Calculated properties

| crystal | space group | system | theory | remark | result |
|---|---|---|---|---|---|
| amorphous In-Ga-Zn oxide (In:Ga:Zn = 5:1:3) | - | In atom (bonded to 5 O; to 6 O without the defect; 2.54 Å from the defect) at an O vacancy holding one H (charge +1; as H on metal; the missing O was bonded to 2 In and 2 Zn; nearest metals Zn at 1.7 Å, In at 2.5 Å, In at 2.7 Å, Zn at 2.8 Å and Ga at 3.1 Å) | LAK on r2SCAN geometries | such values missed their lab check, which had only other elements; a learned potential made the glass; includes a lasting rearrangement of the glass | quadrupole coupling C_Q of ¹¹⁵In 228 MHz |
| T-phase (P42/nmc) HfO2 (112) film with 8 layers of metal ions and vacuum on both sides | - | indexing cell 3.6 Å × 3.6 Å × 5.2 Å, HCl uptake of 3 per 36 Å² per side | one-shot HSE06 on r2SCAN+rVV10 orbitals and geometries | this method missed its lab check; it may have no barrier to the lower form; sensitive to the arrangement of H; only metastable; the k-mesh can miss a band edge | ionisation energy (from the bulk band edge, mean of both faces) 9.82 eV |
| alpha-quartz SiO2 | P3221 | C on Si's site next to Hf on Si's site, charge +1, C1 symmetry, local vibrational mode: the highest of 2, mainly a stretch of O-C | r2SCAN | its lab check passed, but had no case like this | isotope shift of the harmonic wavenumber (¹³C in place of ¹²C at the defect's C) -42.2 cm-1; isotope shift of the harmonic wavenumber (¹⁸O in place of ¹⁶O at an O 1.25 Å from the defect's C) -21.2 cm-1 |
| SiBr4 + SiCl2 → SiBr3SiBrCl2 (insertion, gas phase) | - | - | PBE0-D3(BJ)//ωB97X-D3(BJ) | the same calculation in ωB97M-V missed its lab check on activation energies | activation enthalpy at 298 K (from separated reactants, singlet path) 18.5 kJ/mol |
| amorphous Al2O3 with 7.2 OH per 100 Å² of surface | - | TiCl4 adsorbed, 1.11 nm² supercell | r2SCAN+rVV10 | not checked against measurements; one patch of a glass that a learned potential made; the slab has a lower form | molecular adsorption energy (negative if bound) -1.60 eV |
| LaPdGa6 | P4/mmm | r2SCAN structure | r2SCAN | - | product ρλ of resistivity and mean free path (constant mean free path, along a) 14.3 ×10⁻¹⁶ Ω m²; product ρλ of resistivity and mean free path (constant mean free path, along c) 31.1 ×10⁻¹⁶ Ω m²; product ρλ of resistivity and mean free path (constant mean free path, from the conductivity's mean over directions) 17.5 ×10⁻¹⁶ Ω m² |
| the reaction MoHF5* → MoF5* + H* on Mo(110) | - | - | harmonic transition-state theory on optB88-vdW//rev-vdW-DF2 | the same calculation in rev-vdW-DF2 missed its lab check on barriers; the barrier may be too low, as DFT didn't follow the whole path | log10 of the forward rate constant in s⁻¹ (200 °C) 8.1; log10 of the forward rate constant in s⁻¹ (300 °C) 9.1; log10 of the forward rate constant in s⁻¹ (400 °C) 9.7; log10 of the backward rate constant in s⁻¹ (300 °C, per site at unit coverages) 1.0 |
| iridium | Fm-3m | freestanding 1.33 nm (111) film, 6 ML thick | PBEsol on rescaled r2SCAN geometries | this method missed its lab check on elements' work functions | work function 5.66 eV |
| amorphous RuO2 film on Ru(0001) bearing 3.8 OH/nm² (model of the native oxide on Ru) | - | reaction O-H* + HfCl4 → O-HfCl3* + HCl, surface cell area 1.57 nm², p = 10 Pa | transition-state theory on r2SCAN+rVV10 | this method missed its lab check on sticking probabilities; a structure isn't fully relaxed; one patch of a glass that a learned potential made; with estimated vibrations | log10 of the reverse rate constant in s⁻¹ (250 °C) 12.2; log10 of the reaction probability per collision (250 °C) 0.0 |
| Ta at the (10-12)[1-210] symmetric tilt grain boundary in hcp Ru | - | substituting for Ru, 5.84 solute atoms per nm² | LAK + Landauer transport | the same calculation in r2SCAN missed its lab check on pure metals' clean boundaries; may not be converged | specific resistance added to the clean boundary's 0.081 fΩ m²; specific resistance 0.631 fΩ m²; mean electron reflection probability 52.4 %; Landauer conductance per area 0.8312 ×10¹⁵ S/m² |
| monoclinic ZrO2 | P21/c | interstitial As | HSE06 | a lower state may be missing; the host's gap may be too narrow; this method missed its lab check | transition level above valence band (+3/+1) 3.12 eV; transition level below conduction band (+3/+1) 2.14 eV; transition level above valence band (+1/-1) 4.12 eV; transition level below conduction band (+1/-1) 1.15 eV; transition level above valence band (-1/-3) 4.31 eV; transition level below conduction band (-1/-3) 0.96 eV |
| N on O's site in amorphous Ga-Zn oxide (Ga:Zn = 1:5) | - | - | HSE06 | a learned potential made the glass; not checked against measurements, and a related check on crystals missed; a single hole may be bound too weakly | standard deviation over sites of the transition level (+1/0) 0.53 eV; standard deviation over sites of the transition level (0/-1) 0.31 eV; standard deviation over sites of the transition level above valence band (+1/0) 0.55 eV; standard deviation over sites of the transition level above valence band (0/-1) 0.32 eV |
| LuPd2Si2 | I4/mmm | - | r2SCAN | - | lattice constant a 4.0733 Å; lattice constant c 9.9464 Å |
| Ge3LiSr2 | Pnnm | r2SCAN-relaxed structure, c < a < b | r2SCAN+SOC + Boltzmann transport with a constant mean free path | not checked against measurements | transverse orbital magnetoresistance Δρ/ρ (averaged over three axes, with field times mean free path at 100 T nm) 3.7 %; transverse orbital magnetoresistance Δρ/ρ (averaged over three axes, with field times mean free path at 1000 T nm) 130 %; longitudinal orbital magnetoresistance Δρ/ρ (averaged over three axes, with field times mean free path at 100 T nm) 0.86 %; longitudinal orbital magnetoresistance Δρ/ρ (averaged over three axes, with field times mean free path at 1000 T nm) 9.2 % |
| cobalt disilicide | Fm-3m | molybdenum incorporated on the silicon sublattice | RPBE | not checked against measurements | formation energy relative to that of Mo's most stable site (extreme Co-rich limit, where a native defect costs no energy) 0.12 eV; formation energy relative to that of Mo's most stable site (extreme Si-rich limit, where a native defect costs no energy) 0.57 eV; formation energy relative to that of Mo's most stable site (chemical potentials midway between their two extremes) 0.35 eV |
| elementary step SiH2Cl* → SiHCl* + H* on the Ni-terminated (100) surface of δ-Ni2Si (axes b < a < c) | - | - | harmonic transition-state theory on rev-vdW-DF2 | this method missed its lab check on barriers | log10 of the forward rate constant in s⁻¹ (200 °C) 10.7; log10 of the forward rate constant in s⁻¹ (300 °C) 11.2; log10 of the forward rate constant in s⁻¹ (400 °C) 11.6; log10 of the backward rate constant in s⁻¹ (300 °C, per site at unit coverages) 12.9 |